DFT results

[r2SCAN with the coupling to phonons] Heusler GaCu2Sc: electronic specific heat coefficient γ calculated with r2SCAN = 4.24 mJ/(mol K²)